formula	symmetry	system	functional	remark	result
triclinic MgBi2F12 (magnesium bismuth fluoride)	P-1	two-dimensional structure, 1 ML	HSE12s	-	computed band gap 5.52 eV
trigonal C2Hf3N (10-10)	P-3m1	film thickness 11.2 Å	vdW-DF3-opt2	doubtful: it includes the strain energy of another functional's geometry	surface energy 4.25 J/m²
Ba2ZnSi3	Fmmm	Al substituting for Zn, 1 in 4	vdW-DF-cx	doubtful: it includes the strain energy of another functional's geometry	substitution energy 0.06 eV
K2NiF4-type Ca2SiO4	I4/mmm	Se substituting for O (next to 2 Si), 5% Se	HSE06	-	computed widest gap near the Fermi level 5.242 eV; computed gap between filled and empty levels 5.242 eV
cubic TiTaW2 intermetallic	F-43m	(110) face, film thickness 9.0 Å	HSE06	-	computed band gap 0.00 eV
tetragonal Ir4CuGa3 intermetallic	I4/mmm	(100) face, film thickness 6.4 Å	r²SCAN	-	mean distance to the nearest neighbour 2.539 Å; distance between the film's outermost nuclei 4.581 Å; shortest distance between two atoms 2.480 Å
monoclinic Fe2Ir5Ni2 intermetallic	C2/m	(110) face, film thickness 10.6 Å	HISS	not the ground state	computed band gap 0.00 eV
trigonal ordered Sc2Ni3Si0.5Ge0.5	P-3m1	-	PET-OMat-S (machine-learned potential)	-	shear modulus (Hill average) 70.99 GPa; Young's modulus (Hill average) 181.2 GPa; highest zone-centre vibration of the computed cell 367.6 cm⁻¹; energy of mixing from Sc2Ni3Si and Sc2Ni3Ge in the P63/mmc structure -0.918 meV/atom; Poisson's ratio (Hill average) 0.276; longitudinal speed of sound in a polycrystal 6.071 km/s
cubic Ru3Sn7 intermetallic	Im-3m	point defect Cu_Sn (7-fold site), 1-in-28 replacement	TM	-	computed gap between filled and empty levels 0.000 eV
rhombohedral Ca4AuAg2 intermetallic	R-3m	point defect Cd_Ag, 1-in-8 replacement	vdW-DF-cx	doubtful: it includes the strain energy of another functional's geometry	substitution energy 0.06 eV
rhombohedral RbNbI6 (rubidium niobium iodide)	R-3	-	GGA-PBEsol	-	bulk modulus 11 GPa
tetragonal AgInTe2 (silver indium telluride)	I-42d	point defect Se_Te, 1-in-16 replacement	PET-OMAD-S+D3(BJ) (machine-learned potential)	-	substitution energy -0.30 eV